First-principles data

Within ωB97M-V//ωB97X-D3(BJ), the gas-phase addition MoO2(acac)2 + N2H4 → MoO(NH2NH)(acac)2(OH) (acac: acetylacetonate) (remark: not checked against measurements; part of the path wasn't followed, so the barrier may be higher) is found to have an enthalpy of the singlet transition state relative to the separated reactants at 298 K of 108.7 kJ/mol.

Within ωB97M-V//ωB97X-D3(BJ), the gas-phase oxidative addition of PH3 to PtCl2(CO)2 to form PtH(PH2)Cl2(CO)2 (remark: this method missed its lab check on activation energies) is found to have an enthalpy of the singlet transition state relative to the separated reactants at 298 K of 135.3 kJ/mol.

Within PW6B95-D3(BJ)//ωB97X-D3(BJ), the gas-phase abstraction by CH3 from Ni(dmap)2, giving Ni(CH3N(CH3)CH2CH(CH2)O)(dmap) and CH4 (dmap: 1-dimethylamino-2-propoxide) (remark: the same calculation in ωB97M-V missed its lab check on activation energies) is found to have a ΔH‡ (298 K, doublet path, vs. separated reactants) of 44.1 kJ/mol.

the gas-phase ligand-exchange reaction TaH3(CH3O)2 + AlH3 → TaH4(CH3O) + AlH2(CH3O) was studied in r2SCAN-D4//ωB97X-D3(BJ) (remark: not checked against measurements; the saddle lies below the separated products), where its enthalpy of the singlet transition state relative to the separated reactants at 298 K equals -91.6 kJ/mol.

Within r2SCAN-D4//ωB97X-D3(BJ), the gas-phase protolysis Pt(CH3)(NH2)(CO)2 + NH3 → Pt(NH2)2(CO)2 + CH4 (remark: the same calculation in ωB97M-V missed its lab check on activation energies) is found to have an enthalpy of the singlet transition state relative to the separated reactants at 298 K of 185.5 kJ/mol.

Within PW6B95-D3(BJ)//ωB97X-D3(BJ), the gas-phase abstraction Ta(CH3O)5 + H → Ta(CH3O)4(HCHO) + H2 (remark: the same calculation in ωB97M-V missed its lab check on activation energies) is found to have a ΔH‡ (298 K, doublet path, vs. separated reactants) of 10.9 kJ/mol.

the gas-phase protolysis NbF5 + PH3 → Nb(PH2)F4 + HF was studied in PBE0-D3(BJ)//ωB97X-D3(BJ) (remark: the same calculation in ωB97M-V missed its lab check on activation energies; the saddle lies below the separated products), where its enthalpy of the singlet transition state relative to the separated reactants at 298 K equals 104.3 kJ/mol.

the gas-phase reaction of Cu(acac)2 with SiH2Cl2 to form Cu(SiHCl2)(acac) and acetylacetone (Hacac) (Hacac: acetylacetone (enol), acac: acetylacetonate) was studied in r2SCAN-D4//ωB97X-D3(BJ) (remark: not checked against measurements), where its ΔH‡ (298 K, doublet path, vs. separated reactants) equals 109.3 kJ/mol.

the gas-phase protolysis InCp + CH3C(O)OH → In(CH3C(O)O) + CpH was studied in r2SCAN-D4//ωB97X-D3(BJ) (remark: the same calculation in ωB97M-V missed its lab check on activation energies), where its enthalpy of the singlet transition state relative to the separated reactants at 298 K equals 30.3 kJ/mol.

the gas-phase protolysis SiF(OCH3)3 + CH3OH → Si(OCH3)4 + HF was studied in PBE0-D3(BJ)//ωB97X-D3(BJ) (remark: the same calculation in ωB97M-V missed its lab check on activation energies), where its enthalpy of the singlet transition state relative to the separated reactants at 298 K equals 86.8 kJ/mol.

the bimolecular gas-phase abstraction step OH + Sn(CH3)4 → H2O + Sn(CH2)(CH3)3 was studied in CCSD(T)//ωB97X-D3(BJ) (remark: the same calculation in ωB97M-V missed its lab check on activation energies; its basis overbinds saddles with such heavy atoms, so the barrier is probably too low), where its ΔH‡ (298 K, doublet path, vs. separated reactants) equals 4.5 kJ/mol.

Within PW6B95-D3(BJ)//ωB97X-D3(BJ), the gas-phase reaction TiBr4 + PH3 → Ti(PH2)Br3 + HBr (remark: the same calculation in ωB97M-V missed its lab check on activation energies) is found to have an enthalpy of the singlet transition state relative to the separated reactants at 298 K of 141.0 kJ/mol.

the gas-phase oxygen transfer MoBr4 + N2O → MoOBr4 + N2 was studied in ωB97M-V//ωB97X-D3(BJ) (remark: this method missed its lab check on activation energies; spin-contaminated; a far lower saddle may exist), where its enthalpy of the singlet transition state relative to the separated reactants at 298 K equals 148.2 kJ/mol.

the gas-phase abstraction Rh(EtCp)(chd) + OH → Rh(cyclo[C(CH2CH2)CHCHCHCH])(chd) + H2O (chd: 1,3-cyclohexadiene) was studied in ωB97M-V//ωB97X-D3(BJ) (remark: this method missed its lab check on activation energies), where its ΔH‡ (298 K, doublet path, vs. separated reactants) equals -9.2 kJ/mol.

Within r2SCAN-D4//ωB97X-D3(BJ), the gas-phase oxidative addition Ir(EtCp)(CO) + H2O → IrH(EtCp)(OH)(CO) (remark: the same calculation in ωB97M-V missed its lab check on activation energies; strong spin-orbit coupling is left out) is found to have an enthalpy of the singlet transition state relative to the separated reactants at 298 K of -41.6 kJ/mol.

the gas-phase abstraction Si(CH3)3(N(CH3)2) + CF3 → Si(CH2)(CH3)2(N(CH3)2) + CHF3 was studied in PBE0-D3(BJ)//ωB97X-D3(BJ) (remark: the same calculation in ωB97M-V missed its lab check on activation energies), where its ΔH‡ (298 K, doublet path, vs. separated reactants) equals 21.3 kJ/mol.

the gas-phase insertion Sn(CH3)4 + GeH2 → Sn(GeH2CH3)(CH3)3 was studied in ωB97M-V//ωB97X-D3(BJ) (remark: this method missed its lab check on activation energies), where its enthalpy of the singlet transition state relative to the separated reactants at 298 K equals 11.6 kJ/mol.

Within PBE0-D3(BJ)//ωB97X-D3(BJ), the vapor-phase protolysis SiH2(N(CH3)2)(OCH3) + CH3OH → SiH(N(CH3)2)(OCH3)2 + H2 (remark: the same calculation in ωB97M-V missed its lab check on activation energies) is found to have an enthalpy of the singlet transition state relative to the separated reactants at 298 K of 93.0 kJ/mol.

Within PW6B95-D3(BJ)//ωB97X-D3(BJ), the gas-phase oxidative addition NbCp(CO)3 + CH3OH → NbH(CH3O)Cp(CO)3 (remark: the same calculation in ωB97M-V missed its lab check on activation energies) is found to have an enthalpy of the singlet transition state relative to the separated reactants at 298 K of 38.2 kJ/mol.

Within CCSD(T)//ωB97X-D3(BJ), the gas-phase reaction Sn(CH3)4 + HBr → Sn(CH3)3Br + CH4 (remark: the same calculation in ωB97M-V missed its lab check on activation energies; its basis overbinds saddles with such heavy atoms, so the barrier is probably too low) is found to have an enthalpy of the singlet transition state relative to the separated reactants at 298 K of 80.7 kJ/mol.

Within r2SCAN-D4//ωB97X-D3(BJ), the gas-phase protolysis W((CH3)3CN)2(N(CH3)2)2 + CH3OH → W((CH3)3CN)2(N(CH3)2)(CH3O) + HN(CH3)2 (remark: the same calculation in ωB97M-V missed its lab check on activation energies) is found to have an enthalpy of the singlet transition state relative to the separated reactants at 298 K of -4.2 kJ/mol.

the gas-phase reaction RhF6 + CH3OH → Rh(CH3O)F5 + HF was studied in r2SCAN-D4//ωB97X-D3(BJ) (remark: the same calculation in ωB97M-V missed its lab check on activation energies; a structure keeps a stray imaginary mode), where its ΔH_act at 298 K (quartet PES, separated reactants as zero) equals 16.7 kJ/mol.

the gas-phase oxidative addition of SiH2Cl2 to Mo(CH2CHCHCH2)2 to form Mo(CH2CHCHCH2)2(SiH2Cl)Cl was studied in r2SCAN-D4//ωB97X-D3(BJ) (remark: the same calculation in ωB97M-V missed its lab check on activation energies; a lower saddle may exist), where its enthalpy of activation at 298 K (triplet pathway, from separated reactants) equals -5.4 kJ/mol.

the gas-phase protolysis SiF(OCH3)3 + HF → SiF2(OCH3)2 + CH3OH was studied in PBE0-D3(BJ)//ωB97X-D3(BJ) (remark: the same calculation in ωB97M-V missed its lab check on activation energies), where its enthalpy of the singlet transition state relative to the separated reactants at 298 K equals 45.5 kJ/mol.